crystal	symmetry	system	method	quadrupole coupling eQVzz/h of ²⁷Al [MHz]	net spin on the atom (in its Voronoi cell) [electrons]
α-Al2O3	R-3c	Ru on Al's site, charge 0, spin 1/2, about C3 symmetry, nucleus: Al with 6 O at 1.85 to 1.99 Å, 3.54 Å from the atom with the most spin, mean of 3 alike	PBEsol on HSE06 geometries	-3.11	0.002
AlN (aluminum nitride)	-	titanium replacing aluminum paired with sulfur replacing nitrogen, charge 0, spin 1, about C3v symmetry, nucleus: Al with 4 N at 1.89 to 1.93 Å, 4.35 Å from the atom with the most spin	DD-PBE0 on HSE06 geometries	3.56	0.004